Simulation summary

According to HSE06-D3(BJ)//r2SCAN+rVV10 with a CCSD(T) cluster correction, the etch step (*O)3SiCl + HF(g) → (*O)2SiClF + *OH (HF breaking the Si-O back bond) on α-cristobalite SiO2(101) with 4.9 single silanols per nm² (1.63 nm² cell) (remark: r2SCAN+rVV10 missed its lab check on barriers) has an E(TS) − E(adsorbed reactants) of 1.77 eV, a ΔE‡ measured from the separated reactants of 1.18 eV and a reverse activation energy of 0.48 eV.
According to r2SCAN with semicore states, an O atom (bonded to 1 In and 3 Zn at 1.89 to 2.47 Å) in amorphous InGaZnO4 (cooled at 3 K/ps) (defect-free, quenched sample 3) (remark: such values missed their lab check; a learned potential made the glass) has a C_Q(¹⁷O) of 2.49 MHz.
At the scalar-relativistic MP2 level, the Al + Sn system (two neutral atoms in free space) (lowest potential curve found, separated-atom asymptote set to zero) (remark: not checked against measurements) shows a V(r = 0.6 Å) of 714.1 eV, a V(r = 0.7 Å) of 444.2 eV, a V(r = 0.8 Å) of 277.4 eV, a V(r = 0.9 Å) of 171.2 eV, a V(r = 1 Å) of 107.7 eV and a V(r = 1.1 Å) of 69.49 eV.
According to binary-encounter-Bethe (BEB) theory on Hartree-Fock orbitals with an ωB97M-V threshold, gaseous tBuCHO (name: 2,2-dimethylpropanal) (remark: not checked against measurements) has an electron-impact ionization rate constant (Maxwellian EEDF, T_e = 2 eV) of 1.7e-16 m³/s, an electron-impact ionization rate constant (Maxwellian EEDF, T_e = 3 eV) of 1.6e-15 m³/s, an electron-impact ionization rate constant (Maxwellian EEDF, T_e = 5 eV) of 1.3e-14 m³/s and an electron-impact ionization rate constant (Maxwellian EEDF, T_e = 10 eV) of 7.8e-14 m³/s.
At the B2GP-PLYP-D3(BJ)//ωB97X-D3(BJ) level, gaseous OsBr3⁺ (triplet, cation of: osmium tribromide) (remark: the singlet is spin-contaminated, so the true gap is probably about twice this) shows a singlet–triplet splitting ΔE_ST (singlet minus triplet, no ZPE) of 0.33 eV.
At the RPBE level, Zn substituting for Sc at the Σ5 (210)[001] symmetric tilt grain boundary in L12 Al3Sc (one solute atom per 1.12 nm²) (remark: not checked against measurements; the solute relaxes over 1 Å off that site) shows a solute binding energy at the most stable site relative to a substitutional site in bulk Al3Sc, negative if bound of -0.74 eV.
According to rev-vdW-DF2, Mg in place of one Si atom 4.4 Å below the Si-terminated tetragonal MoSi2(112) surface (remark: this method missed its lab check on pure metals) has a substitutional energy of Mg at the Si site (μ_Mg and μ_Si from the pure solids) of 1.38 eV.
At the r²SCAN level, the fcc Rh(111)/TiN(001)/fcc Rh(111) junction with 2 atomic layers of rock-salt TiN (films in order from the bottom, supercell of 16/11/16 surface cells, strained ≤ 1.6% to match, close-packed rows of each film at 4° then 4° to those of the film below, no misorientation between the two leads) (remark: an idealized interface) shows an interlayer separation, lower rhodium to TiN of 2.29 Å, a shortest Rh–N interatomic distance at the lower Rh/TiN interface of 2.21 Å and a shortest Rh–Ti interatomic distance at the lower Rh/TiN interface of 2.36 Å.
At the harmonic transition-state theory on r2SCAN+rVV10//rev-vdW-DF2 level, the dissociation step *AlH(CH2CHCH2) → *AlH + *CH2CHCH2 on the (110) facet of RhAl terminated by both Al and Rh (remark: the same calculation in rev-vdW-DF2 missed its lab check on barriers) shows a 200 °C forward rate constant, log10(k/s⁻¹) of 2.1, a 300 °C forward rate constant, log10(k/s⁻¹) of 3.8, a 400 °C forward rate constant, log10(k/s⁻¹) of 4.9 and a common logarithm of the rate constant of the back reaction in s⁻¹ per site, at 300 °C and unit coverages of 4.6.
At the r2SCAN-D4/SMD//B3LYP-D4 with 12 explicit outer waters level, the aqueous half-reaction [Cu(C2H7NO)2(H2O)2]²⁺ + e⁻ ⇌ [Cu(C2H7NO)2]⁺ + 2 H2O (ligand, in any protonation state: ethanolamine) (remark: the method's mean absolute error on like measurements is 0.30 V) shows a standard reduction potential vs. SHE of -0.16 V.
According to detailed balance with unit sticking on RPBE//rev-vdW-DF2, BH3 adsorbed on Mo(321) (remark: the same calculation in rev-vdW-DF2 missed its lab check on binding energies) has a log10(k_d/s⁻¹) for desorption at 200 °C of -7.9, a log10(k_d/s⁻¹) for desorption at 300 °C of -3.7 and a log10(k_d/s⁻¹) for desorption at 400 °C of -0.7.
According to PBE0-D3(BJ)//ωB97X-D3(BJ), gaseous RhMeF2 (name: difluoro(methyl)rhodium) (remark: not checked against measurements) has a vertical ionization potential of 10.03 eV, an adiabatic ionization potential of 9.83 eV, an electron affinity at the fixed neutral geometry of 2.33 eV, an AEA of 2.57 eV and an anion vertical detachment energy of 2.84 eV.
At the r2SCAN+rVV10 level, a 5-layer stack of BN in Ab Ca Bc Cb Bc stacking (stacking written from the bottom layer up, anion sites capitalized) (remark: not checked against measurements) shows a ⟨φ⟩_5 − ⟨φ⟩_4 (layer averages of the electrostatic potential at the atoms, numbered from the lowest layer) of -26.3 mV and a 2D electron density gained by layer 5 from layer 4 beneath it of 0.17 ×10¹² cm⁻².
At the r2SCAN+rVV10 level, Zn on the In site in ordered In0.75Al0.25As [#215] (chemically ordered alloy) shows a zinc Bader net charge at a total defect charge of -1 of 0.59 e.
At the CCSD(T)//ωB97X-D3(BJ) level, the splitting of a free H3PO3 molecule into neutral PO(OH)2 and H fragments (parent molecule: phosphonic acid) (remark: not checked against measurements) shows a bond dissociation energy (BDE) at 0 K of 3.98 eV.
According to r2SCAN+rVV10, wurtzite AlN doped with 33.3% Sc on the cation sites (zero external stress, random alloy modelled by one Al32Sc16N48 SQS, no domain walls) has a 33 component of the piezoelectric stress tensor e of 2.52 C/m2, a 31 component of the piezoelectric stress tensor e of -0.75 C/m2, a 15 component of the piezoelectric stress tensor e of -0.24 C/m2 and an effective piezoelectric stress coefficient e31,f of a clamped film of -2.38 C/m2.
At the r2SCAN+rVV10//rev-vdW-DF2 level, the reaction iPr-dad* → 2 CH3CH(CH3)NCH* on Si-terminated CoSi2(111) (iPr-dad: 1,4-diisopropyl-1,4-diazabutadiene) (remark: the same calculation in rev-vdW-DF2 missed its lab check) shows an E_TS − E_IS, with the adsorbed reactant as initial state of 0.94 eV and an E_TS relative to the gas-phase reactant of -2.12 eV.
At the r2SCAN+rVV10 level, a (001)-oriented SrRuO3/P4mm-PbTiO3/SrRuO3 heterostructure with SrO-terminated electrodes under short-circuit boundary conditions (13 cation planes thick, ending in TiO2, cubic perovskite SrRuO3 strained to fit the film, abrupt single-domain model, polarity named as it started, planes counted from the interface that the polarization points away from) (remark: not checked against measurements; the film lost most of its polarization as it relaxed) shows an average cation charge from Bader analysis in cation layer 7 of 2.33 e, an average cation charge from Bader analysis in cation layer 8 of 1.44 e, an average cation charge from Bader analysis in cation layer 9 of 2.33 e, an average cation charge from Bader analysis in cation layer 10 of 1.44 e, an average cation charge from Bader analysis in cation layer 11 of 2.33 e and an average cation charge from Bader analysis in cation layer 12 of 1.44 e.
At the ωB97M-V/C-PCM//B3LYP-D4 level, the Si–Si cleavage step in silicon wet etching by aqueous OH⁻ with N(CH3)4⁺ (cluster model Si(SiH3)F2-SiH3) (3 additional explicit water molecules, 1 M preassociated etchant, associative pathway) (remark: this method missed its lab check; in ωB97M-V/SMD it lies below a neighboring minimum, so is no barrier from that side) shows a Gibbs energy change at 25 °C on going from the separated reactants to transition state 1 (Si-O formation accompanied by 2 H transfers) of 22.3 kJ mol⁻¹.
According to ωB97M-V/SMD//B3LYP-D4 with no outer waters, the aqueous conversion of [Co(S2O3)(H2O)5] (octahedral, quartet, ligand bound by 1 S) to [Co(S2O3)(H2O)4] (octahedral, quartet, ligand bound by 1 S and 1 sulfuryl O) (balanced by liquid water; ligand, in any protonation state: thiosulfate) (remark: not checked against measurements) has a Gibbs energy change under standard-state conditions at 25 °C of -0.3 kJ mol⁻¹.
According to CCSD(T)//ωB97X-D3(BJ), the ligand-exchange channel of the gas-phase SnCl4 + SiH3N(CH3)2 reaction leading to Sn(N(CH3)2)Cl3 + SiH3Cl (remark: not checked against measurements) has an enthalpy of reaction at 298 K of 15.1 kJ mol⁻¹.
According to ωB97M-V/SMD//B3LYP-D4 with 12 explicit outer waters, the formation of [In(C2H6O7P2)(H2O)4]⁺ from [In(H2O)6]³⁺ and C2H6O7P2²⁻ in aqueous solution with release of 2 H2O (ligand, in any protonation state: 1-hydroxyethane-1,1-diphosphonate) (remark: this method missed its lab check; the method's mean absolute error on like measurements is 1.8 log units) has a log10 of the stability constant at 25 °C of 10.3 and a standard-state reaction Gibbs free energy (25 °C) of -58.9 kJ mol⁻¹.
At the r2SCAN+rVV10//rev-vdW-DF2 level, the reaction Ti(C6H6)* → Ti(cyclo[CCHCHCHCHCH])* + H* on Si-terminated C49-TiSi2(021) (axes a < c < b) (remark: this method puts whole depositions too far uphill) shows an energy change of the surface reaction, each species adsorbed on its own of 0.36 eV.
According to CCSD(T)//ωB97X-D3(BJ), gaseous CoFCl2 (name: dichlorofluorocobalt) (remark: not checked against measurements; not a one-electron transition, so may not be a spectrum's first strong band) has an anion vertical detachment energy of 4.81 eV.
At the CCSD(T)//ωB97X-D3(BJ) level, the gas-phase dissociative ionization e⁻ + InMe2I → InMeI + CH3⁺ + 2 e⁻ (remark: not checked against measurements) shows a thermochemical reaction threshold ΔE(0 K) of 12.44 eV.
At the r2SCAN ΔSCF on r2SCAN+rVV10 geometries level, a surface Ru atom (bonded to H, 6 Al and 4 Ru, and to C of the adsorbate; 0.1 Å above the adsorbate-free surface's top heavy atom) beside intact adsorbed HCHO on bare RuAl(110) surface (surface coverage 1.00 nm⁻²) (remark: its lab check passed, but had no case like this) shows a Ru 3d5/2 relative binding energy (substrate line set to zero) of 0.21 eV, an initial-state part of BE(Ru 3d5/2) − BE(substrate Ru 3d5/2) of 0.26 eV and a final-state term of ΔE_B(Ru 3d5/2) relative to the substrate peak of -0.05 eV.
At the HISS level, Cu on Si's site in 4H-SiC [P63mc] (on the hexagonal site of Si, net spin 1 μB at charge -2 and 0 μB at charge -3) (remark: such barriers missed their lab check, and real ones can be far lower) shows a ΔE_b for electron capture, q = -2 (classical, from potential energy curves along the configuration coordinate) of 0.08 eV and a Marcus electron-capture barrier, q = -2 of 0.08 eV.
At the rev-vdW-DF2 level, an ordered monolayer of the phosphonic acid C18H39O3P (R-PO(OH)2 → RPO3H* + ½ H2, R = octadecyl) on bare Ag(111) surface (packing density 3.47 molecules/nm², 1 per supercell) (remark: not checked against measurements) shows an energy of reaction per attached molecule starting from the unfunctionalised substrate and the gas (negative if downhill) of -2.51 eV, a reaction energy per unit area relative to the uncoated surface and gas-phase molecules (negative = favorable) of -8.7 eV/nm² and a work function of the bare surface of 4.81 eV.
According to HSE06 on r2SCAN geometries, an O atom (bonded to 2 In and 1 Ga; 2.04 Å from the defect) at interstitial H (charge -1; as a hydroxyl; nearest metals Ga at 2.4 Å, In at 2.8 Å, In at 2.9 Å, In at 3.1 Å and Ga at 3.1 Å) in amorphous In-Ga-Zn oxide (In:Ga:Zn = 3:2:1) (remark: such values missed their lab check; a learned potential made the glass; metals trap two of the electrons, and in HSE06 such forms are almost never as stable as charge +1; includes a lasting rearrangement of the glass) has a C_Q(¹⁷O) of 5.22 MHz.
At the RPBE//rev-vdW-DF2 level, N2_ads on iridium (211) (remark: the same calculation in rev-vdW-DF2 missed its lab check on binding energies) shows a harmonic-oscillator adsorption free energy at 10 Pa, 200 °C of 0.48 eV, a harmonic-oscillator adsorption free energy at 10 Pa, 300 °C of 0.69 eV and a harmonic-oscillator adsorption free energy at 10 Pa, 400 °C of 0.91 eV.
According to scalar-relativistic r2SCAN, the In + I system (two neutral atoms in free space) (energetically lowest electronic state obtained) has an ε_HOMO(R = 1.4 Å) of -3.97 eV, an ε_HOMO(R = 1.5 Å) of -4.14 eV, an ε_HOMO(R = 1.6 Å) of -4.30 eV, an ε_HOMO(R = 1.8 Å) of -4.63 eV, an ε_HOMO(R = 2 Å) of -5.01 eV and an ε_HOMO(R = 2.2 Å) of -5.40 eV.
According to RPBE, interstitial H (H_i) diffusion in α-Co (path: the lowest for long-range travel) has a migration barrier of 0.52 eV.